Simulation summary

Compound & Symmetry & System & Functional & Calculated E$_g$^dir [eV] \\
\hline
MgSc$_2$SnO$_6$ & R3 & - & HSE06 hybrid DFT & 5.576 \\
BeMg3SeTeS2 & Cm & - & GLLB-SC & 4.615 \\
germanium disulphide & Fdd2 & - & HSE06 hybrid DFT & 3.608 \\
thallium(I) hexafluoroarsenate & R$\bar{3}$ & +3% biaxial strain parallel to (11$\bar{2}$0) & HSE06 hybrid DFT & 6.454 \\